{"formula": "LuSbO4", "sg": "I41/a", "xc": "r2SCAN meta-GGA", "electron effective mass [electron masses]": 0.37}